First-principles data

Crystal	System	Functional	Remark	Result
N at the Σ5 (210)[001] symmetric tilt grain boundary in bcc Mo	most stable site, one solute atom per 0.89 nm²	r²SCAN	-	r$_{min}$(N–Mo) measured from the solute 2.10 Å; q$_{Bader}$ of the N solute -1.55 e; Voronoi polyhedral volume of the N solute atom 9.8 Å^3
N segregant at the Ti-terminated Mo(110)/TiN(111) coincidence interface	ground-state solute site, one solute per 0.98 nm² of interface, lattice-matched at 14:13 surface cells with a 0.8° twist, TiN strained by 0.2% and -2.7%	r²SCAN	an idealized interface, with no sites tried inside the TiN	r$_{min}$(N–Mo) measured from the solute 2.02 Å; r$_{min}$(N–Ti) measured from the solute 2.02 Å; q$_{Bader}$ of the N solute -1.70 e; Voronoi polyhedral volume of the N solute atom 9.1 Å^3